DFT results

| crystal | symmetry | system | method | remark | result |
|---|---|---|---|---|---|
| Al6Ga2Co | #189 | - | PET-OMat-S (machine-learned potential) | - | energy of formation -0.17 eV/atom |
| NbVMn2 | P4/mmm | (110) surface, 6.2 Å film | DFT-r2SCAN | doubtful | calculated band gap 0.00 eV |
| ZnIrMg4 | #140 | copper dopant on an iridium site, on 1 of 8 sublattice sites | DFT (LDA) | - | density of states within about 0.4 eV of the Fermi level 0.407 states/eV per atom |
| Ca4Tl4S4Br3Cl | R3m | - | rev-vdW-DF2 | - | volume 28.9 Å³/atom |
| TaHf2TiSe8 | #10 | - | r2SCAN+D3(BJ) | - | density of states within about 0.4 eV of the Fermi level 0.340 states/eV per atom |
| Sr3CaZn2 | P4/mmm | neutral Ca vacancy, 24-atom cell | DFT-r2SCAN | - | density of states within about 0.4 eV of the Fermi level 0.848 states/eV per atom |
| CdI2-type silicon disulfide | - | gallium dopant on a silicon site, on 1 of 9 sublattice sites | HSE06+D3(BJ) | - | calculated widest gap near the Fermi level 1.935 eV; calculated gap between filled and empty levels 0.000 eV |
| SnPbSSe | #8 | (010) surface, 12.6 Å thin film | DFT-HSE06 | - | ionization energy 4.97 eV |